{"formula": "monoclinic Mg4Cu8Ge4Te15Cl(001) slab", "sg": "Cm, No. 8", "xc": "r2SCAN", "γ_surf [J/m^2]": 0.32}
{"formula": "tetragonal CuRbTe2(103) slab", "sg": "P4/nmm, No. 129", "xc": "r²SCAN+rVV10", "γ_surf [J/m^2]": 0.35}
{"formula": "rhombohedral CuRh3Sr2(11-23) slab", "sg": "R-3m, No. 166", "xc": "r2SCAN", "γ_surf [J/m^2]": 1.17}
{"formula": "orthorhombic AuKCs2Ge4(100) slab", "sg": "Pmmn, No. 59", "xc": "r2SCAN", "γ_surf [J/m^2]": 0.28}
{"formula": "monoclinic Ga3Ba3N5(100) slab", "sg": "C2/c, No. 15", "xc": "r2SCAN", "γ_surf [J/m^2]": 0.62}
{"formula": "Ag2ZnGeTe4", "sg": "I-4", "case": "(101) surface", "xc": "r²SCAN+rVV10", "γ_surf [J/m^2]": 0.41}
{"formula": "monoclinic TlMg8(001) slab", "sg": "C2/m, No. 12", "xc": "r2SCAN", "γ_surf [J/m^2]": 0.55}
{"formula": "gamma-Au5Zn8", "sg": "I-43m", "case": "(321) surface", "xc": "r2SCAN", "γ_surf [J/m^2]": 0.90}
{"formula": "spinel Sc2ZnO4(100) slab", "xc": "r2SCAN", "γ_surf [J/m^2]": 1.25}
{"formula": "tetragonal Ga2AsSe(101) slab", "sg": "P4/mmm, No. 123", "xc": "PBEsol", "γ_surf [J/m^2]": 0.48}
{"formula": "orthorhombic CdCu2SiSe4(110) slab", "sg": "Pmn21, No. 31", "xc": "r²SCAN+rVV10", "γ_surf [J/m^2]": 0.38}
{"formula": "Y2NiAl4Ge2", "sg": "I4/mmm", "case": "(001) surface, no spin", "xc": "r2SCAN", "γ_surf [J/m^2]": 1.15}
{"formula": "orthorhombic Zr2ScN2(103) slab", "sg": "Immm, No. 71", "xc": "r2SCAN", "γ_surf [J/m^2]": 1.45}
{"formula": "tetragonal AlCdZr2(100) slab", "sg": "P4/mmm, No. 123", "xc": "r2SCAN", "γ_surf [J/m^2]": 1.57}
{"formula": "orthorhombic GaLa2N(130) slab", "sg": "Cmcm, No. 63", "xc": "r2SCAN", "γ_surf [J/m^2]": 0.75}
{"formula": "NiRhAs", "sg": "Pnma", "case": "(101) surface, no spin", "xc": "r2SCAN", "γ_surf [J/m^2]": 1.34}
{"formula": "cubic InCuNi2(331) slab", "sg": "Fm-3m, No. 225", "case": "spin-restricted", "xc": "r2SCAN", "γ_surf [J/m^2]": 1.63}
{"formula": "rhombohedral VCu3Te3Se(10-11) slab", "sg": "R3m, No. 160", "xc": "r2SCAN", "remark": "may be polar", "γ_surf [J/m^2]": 0.53}
{"formula": "Gd2BiO2", "sg": "I4/mmm", "case": "(101) surface", "xc": "r2SCAN", "γ_surf [J/m^2]": 0.83}
{"formula": "orthorhombic SnHgSe(010) slab", "sg": "Cmme, No. 67", "xc": "r²SCAN+rVV10", "γ_surf [J/m^2]": 0.38}
{"formula": "HfNi4As2", "sg": "P42/mnm", "case": "(221) surface, no spin", "xc": "r2SCAN", "γ_surf [J/m^2]": 1.53}
{"formula": "Zr6Pd7Ga16", "sg": "Fm-3m", "case": "(331) surface", "xc": "r2SCAN", "γ_surf [J/m^2]": 1.32}
{"formula": "tetragonal Al2GaTi(112) slab", "sg": "I4/mmm, No. 139", "xc": "r2SCAN", "γ_surf [J/m^2]": 1.56}
{"formula": "tetragonal Ti5Si4(101) slab", "sg": "P41212, No. 92", "xc": "PBEsol", "γ_surf [J/m^2]": 2.24}
{"formula": "trigonal Cu3CsO2(0001) slab", "sg": "P-3m1, No. 164", "xc": "r2SCAN", "remark": "may be polar", "γ_surf [J/m^2]": 0.65}
{"formula": "orthorhombic GaPd2La(201) slab", "sg": "Pnma, No. 62", "xc": "PBEsol", "γ_surf [J/m^2]": 1.22}
{"formula": "Ga7SbP8Se32", "sg": "I222", "case": "(013) surface", "xc": "r²SCAN+rVV10", "remark": "may be polar", "γ_surf [J/m^2]": 0.30}
{"formula": "orthorhombic CoMnP(100) slab", "sg": "Pnma, No. 62", "xc": "r2SCAN", "γ_surf [J/m^2]": 1.97}
{"formula": "triclinic Mn3Li4OF11(2-10) slab", "sg": "P1, No. 1", "xc": "r²SCAN+U", "remark": "may be polar", "γ_surf [J/m^2]": 0.44}
{"formula": "V6SiC3", "sg": "P21/m", "case": "(10-3) surface", "xc": "r2SCAN", "γ_surf [J/m^2]": 2.39}
{"formula": "tetragonal Al12Sr(411) slab", "sg": "I4/mmm, No. 139", "xc": "r2SCAN", "γ_surf [J/m^2]": 0.91}
{"formula": "nickeline (NiAs)", "sg": "P63/mmc", "case": "(20-21) surface, no spin", "xc": "PBEsol", "γ_surf [J/m^2]": 0.98}